Simulation summary

crystal; system; functional; remark; etch product desorption energy [eV]
fluorinated monoclinic HfO2(-111), with 18.3 F per nm²; reaction Hf(HCOO)2* + 2 F* → Hf vacancy + HfF2(HCOO)2(g) at a top Hf atom (originally bonded to already come out onto the surface, 6.3 Å from its site, and has 6 F), in a rebuilt form of the surface, 1.31 nm² cell; rev-vdW-DF2//r²SCAN+rVV10; "not checked against measurements; the surface has many rebuilt forms, and lower ones may exist; the surface is metastable, as it has a lower form"; 3.11
NiCl2(10-14) facet; reaction Ni(OCH3)* + Cl* → Ni vacancy + NiCl(OCH3)(g) at a top Ni atom (originally bonded to 5 Cl), 1.44 nm² cell; r²SCAN+rVV10; not checked against measurements; 3.72
fluorinated α-Al2O3(0001), θ(F) = 15.3 nm⁻²; reaction Al(OH)2* + F* → Al vacancy + AlF(OH)2(g) at a top Al atom (originally bonded to 3 O and 3 F), 1.37 nm² cell; r²SCAN+rVV10; not checked against measurements; 5.18
β-ZrF4(100) with one additional formula unit of ZrF4; reaction Zr(NH3)2* + 4 F* → ZrF4(NH3)2(g) at the added Zr atom (originally bonded to 6 F), 1.54 nm² cell; ωB97M-V//r²SCAN+rVV10; not checked against measurements; 3.23